Simulation summary

Q: What does DFT (r2SCAN) give for C-site Sr (Sr_C) in Si2CN4 (Aea2) (remark: this charge state isn't settled)?
A: The Sr–C nearest-neighbour bond length for charge +4 is 2.63 Å, the Sr off-site displacement, q = +4 is 3.07 Å, the Sr–C nearest-neighbour bond length for charge +3 is 2.65 Å, the Sr off-site displacement, q = +3 is 2.57 Å, the Sr–N nearest-neighbour bond length for charge +2 is 2.54 Å and the Sr off-site displacement, q = +2 is 2.41 Å.